Computed values

crystal & functional & remark & activation barrier relative to the adsorbed reactant [eV] \\
\hline
AlH$_{3}$* → AlH$_{2}$* + H* on Al/Ir-terminated IrAl(110) & r2SCAN+rVV10//rev-vdW-DF2 & the same calculation in rev-vdW-DF2 missed its lab check; a bond is so stretched that an adsorbate may be little more than its pieces & 0.14 \\